Computed values

With ωB97M-V//ωB97X-D3(BJ), we obtain for F-atom loss on electron ionization of gaseous C2F5CH=CH2 (products: CF3CFCHCH2⁺ + F + 2 e⁻) (parent molecule: 3,3,4,4,4-pentafluoro-1-butene) a thermodynamic threshold energy at 0 K of 12.85 eV.
With r2SCAN ΔSCF on r2SCAN+rVV10 geometries, we obtain for a C atom (bonded to H, 2 C and Y; one of 15 alike) of intact adsorbed YCp3 on silanol-terminated SiO2 (α-cristobalite, (101) face) with 4.9 single ≡Si–OH sites per nm² (coverage 0.61 per nm²) (remark: its lab check passed, but had no case like this) a binding energy E_b of the carbon 1s level with respect to the vacuum level of the surface without adsorbates (calibrated to one measured line) of 289.11 eV.
Calculations on an ordered monolayer of the phosphonic acid C4H11O3P (R-PO(OH)2 → RPO3* + H2, R = butyl) on clean Ru(0001) single-crystal surface (4.54 molecules per nm², 2 per cell) with optB88-vdW on rev-vdW-DF2 geometries (remark: not checked against measurements; noisy by about 0.05 eV) yield a substrate work function before coating of 5.32 eV.
With RPBE//rev-vdW-DF2, we obtain for the reaction (Cp)* → CHCHCHCHCH* on Si-terminated CoSi2(111) (remark: not checked against measurements) a reaction energy at infinite separation of the adsorbed species of 0.03 eV.
With transition-state theory on rev-vdW-DF2//r2SCAN+rVV10, we obtain for the reaction [C4H4N]* + HfCl4 → Cl* + [C4H4N]HfCl3 at a full inhibitor layer of pyrrole (bound by pyrrole + OH* → C4H4N* + H2O; 3.3 per nm²), less one molecule per cell, on OH-terminated amorphous HfO2 (6.7 OH nm⁻²) (1.19 nm² cell, gas at 10 Pa) (remark: not checked against measurements; in the adsorbed product the ligand only bridges to the surface; one patch of a glass that a learned potential made; the separated products may be too high; with estimated vibrations) an Arrhenius activation energy for desorption of the gaseous product at 250 °C of 0.72 eV and a 250 °C desorption rate constant of the gaseous product, as log10(k/s⁻¹) of 11.5.
With RPBE//r2SCAN+rVV10, we obtain for the reaction 1/2 Br2(g) → Br(surface) on initially unpassivated platinum (111) surface with bromine adsorbed to an areal density of 15.0 atoms/nm² (0.80 nm² cell) (remark: r2SCAN+rVV10 missed its lab check; a rebuilt layer, which a real surface needn't reach; r2SCAN+rVV10's magnetism here may be an artefact) a mean ΔE_rxn from zero up to this coverage of -0.45 eV and an average reaction energy from 11.2 per nm² to this coverage of -0.18 eV.
Calculations on an I atom (bonded to In of the surface; accepting 2 H bonds from O) of reacted SiH2I2 (split into SiH2 (on O), I (on Zn) and I (on In)) on amorphous InGaZnO4 with a surface OH density of 6.9 nm⁻² (coverage 0.86 per nm²) with r2SCAN on r2SCAN+rVV10 geometries (remark: one small patch, and a learned potential made the glass; the surface is metastable, as it has a lower form; other products may be lower) yield a ground-state Bader charge of I of -0.48 e, a Bader charge on I in the core-hole state, including the charge of the hole of 0.16 e and an increase in the adsorbate's Bader electron population with the core hole (an overestimate of the charge transfer) of 0.31.
With r2SCAN + SOC, we obtain for Hg2Ca (P6/mmm) (r2SCAN structure) a ρλ along the a axis at constant λ of 18.6 ×10⁻¹⁶ Ω m², a c-axis ρ₀λ figure of merit in the constant-mean-free-path approximation of 14.6 ×10⁻¹⁶ Ω m² and a ρλ product (constant mean free path, from the direction-averaged conductivity) of 17.1 ×10⁻¹⁶ Ω m².
With DD-r2SCAN, we obtain for interstitial Nb in diamond cubic Si (Fd-3m) (net spin 3 μB at charge +2 and 2 μB at charge +1) (remark: such values missed their lab check) an E_em for electron capture at q = +2 (vertical, if radiative) of 0.87 eV, a vertical defect-to-conduction-band transition energy, initial charge +1 of 1.02 eV, a classical (Franck-Condon) emission energy for radiative hole capture at charge +1 of 0.13 eV and a vertical absorption energy for exciting a valence band electron to the defect at charge +2 of 0.28 eV.
Calculations on Cu on Ti's site in anatase TiO2 (I41/amd) (charge -1, spin 1, about D2d symmetry, nucleus: Ti with 6 O at 1.87 to 1.98 Å, 3.74 Å from the atom with the most spin, mean of 4 alike) with DD-PBE0 on HSE06 geometries yield a Voronoi atomic spin population ρ of 0.018 electrons.
With B2GP-PLYP-D3(BJ)//ωB97X-D3(BJ), we obtain for the gas-phase dissociative ionization e⁻ + PH2(NEtMe) → PH(NEtMe)⁺ + H + 2 e⁻ (remark: not checked against measurements) a thermodynamic threshold energy at 0 K of 9.56 eV.
Calculations on Ge substituting for C at an intrinsic stacking fault (ISF) on (111) in silicon carbide (SiC) (F-43m) (charge 0) with r2SCAN (VASP) yield a Bader charge on Ge at the site closest to the fault plane of -1.9 e, a distance from Ge on the site closest to the fault plane to its nearest Si neighbor of 2.164 Å, a distance of the Ge atom from its nominal position when occupying the site nearest the fault plane of 0.01 Å, a Bader charge of Ge far from the fault of -1.9 e, a distance from Ge to its nearest Si neighbor in the bulk-like region far from the fault of 2.161 Å and a distance of the Ge atom from its ideal site in the bulk-like region far from the fault of 0.00 Å.
Calculations on Al segregated to the coincidence interface between Mo(110) and TiN(001) (one solute atom per 0.84 nm², matched at 12:10 surface cells, rotated by 26.2°, TiN strained by -1.9% and -4.1%) with RPBE (remark: the same calculation in r2SCAN missed its lab check; an idealized interface, with no sites tried inside the TiN; the fracture surfaces are metastable) yield a change in ideal work of separation per segregant atom, Rice-Wang thermodynamic model, segregant on the TiN fracture surface (negative if embrittling) of 1.88 eV.
With GGA-PBEsol, we obtain for Rh (fcc) Σ=3 asymmetric tilt boundary, GB planes (55-1)/(117), rotation axis [1-10] (remark: the same calculation in r2SCAN missed its lab check) an excess energy of the grain boundary per unit area of 1.128 J m-2.
With harmonic transition-state theory on RPBE//rev-vdW-DF2, we obtain for the reaction Si(CH3)2(OCH(CH2N(CH3)2)(CH3))* → Si(CH3)(OCH(CH2N(CH3)2)(CH3))* + CH3* on Cu(111) a lg(k_fwd/s⁻¹) at 200 °C of 2.4, a lg(k_fwd/s⁻¹) at 300 °C of 4.4, a lg(k_fwd/s⁻¹) at 400 °C of 5.8 and a log10 of the reverse rate constant in s⁻¹ at 300 °C, per site at unit coverages of 10.0.
Calculations on LaAuBi2 (P4/nmm) (r2SCAN structure) with r2SCAN + SOC (remark: without dispersion, so weakly bound layers or chains may lie too far apart) yield an areal ballistic conductance for transport normal to the (001) plane of 0.145 ×10¹⁵ S/m², an areal ballistic conductance for transport normal to the (100) plane of 0.255 ×10¹⁵ S/m², an areal ballistic conductance for transport normal to the (110) plane of 0.243 ×10¹⁵ S/m², an areal ballistic conductance for transport normal to the (101) plane of 0.240 ×10¹⁵ S/m² and an areal ballistic conductance for transport normal to the (111) plane of 0.234 ×10¹⁵ S/m².
Calculations on the first intermediate in the aqueous cleavage of the Si-N bond of Si(CH3)2(NH2)-NHSiH3 (a cluster model of SiCN) by acid hydrolysis with H3O⁺ (3 further explicit waters, etchant at 1 mol/L, associative path; at this point: adduct) with ωB97M-V/SMD//B3LYP-D4 yield a Si–N(leaving group) Wiberg bond index of 0.73, an IAO charge on the central Si atom of 1.59 e, an IAO atomic charge on the departing N atom of -1.14 e and a WBI of the newly formed Si–O bond of 0.54.
Calculations on an added K atom in a-Na2Si2O5 (charge +1, mean over cells) with r²SCAN (remark: a learned potential made the glass) yield a Bader charge of potassium (K) at the saddle point of the diffusion hop of 0.85 e, a transition-state total magnetic moment for migration of 0 Bohr magnetons, a NN distance of K (migration transition state, TS) of 2.47 Å and a glass strain energy at the top of the migration barrier of 1.55 eV.
With RPBE//rev-vdW-DF2, we obtain for SiH2N(CH3)2* → SiHN(CH3)2* + H* on Mo(110) a transition-state energy relative to the adsorbed reactant of 0.20 eV.
Calculations on fluorine substituting for oxygen in amorphous gallium zinc oxide with Ga:Zn = 2:1 (charge +1, as a fluoride ion, with F bonded to Ga at 1.94 Å, Ga at 2.20 Å) with r²SCAN (remark: a learned potential made the glass) yield a highest harmonic vibrational frequency of the defect atoms (host fixed) of 383 1/cm and a net charge on that F (Bader partitioning) of -0.81 e.
With r²SCAN, we obtain for the Cd_Si defect in beta-silicon nitride (net spin 2 μB at charge 0 and 1 μB at charge -1) (remark: the spin is unsure; such energies were too low in their lab check) an E_em for electron capture at q = 0 (vertical, if radiative) of 4.27 eV and a vertical absorption energy for exciting a valence band electron to the defect at charge 0 of 0.72 eV.
Calculations on the conversion of adsorbed cyclo[C(CH)CCHCHCH] into adsorbed CHCCHCHCHC on the Si-terminated (011) face of IrSi (axis order b < a < c) with r2SCAN+rVV10//rev-vdW-DF2 (remark: not checked against measurements) yield a reaction energy at infinite separation of the adsorbed species of 0.87 eV.
With r²SCAN, we obtain for an O atom (bonded to 1 In, 1 Ga and 2 Zn; 3.37 Å from the defect) at interstitial H (charge -1; as H on metal; nearest metals Ga at 1.7 Å, In at 2.1 Å, In at 2.4 Å, Zn at 2.8 Å and In at 3.0 Å) in amorphous indium gallium zinc oxide with an atomic ratio of In:Ga:Zn = 1:2:1 (remark: not checked against measurements; a learned potential made the glass; usually not the lowest form at this charge; includes a lasting rearrangement of the glass; without the cell's charged background, about 0.2 eV higher per unit of positive charge; with the core hole its sign may differ) an O 1s BE shift (initial state only) vs. mean O BE of the defect-free film of -0.16 eV and an initial-state O 1s core-level binding energy shift relative to the same atom in the defect-free structure of -0.17 eV.
Calculations on the reaction P-O + HF → P-F + H-O of one molecule with one P-O bond in phosphosilicate glass with one P to eight Si (modelled as Si32P4O74) (mean over 3 typical bonds) with r2SCAN+rVV10 (remark: this method missed its lab check on reaction energies; the glass is a bond-switching model) yield an overall reaction energy from the free gas molecule and guest-free glass to the product (negative if downhill) of -0.17 eV.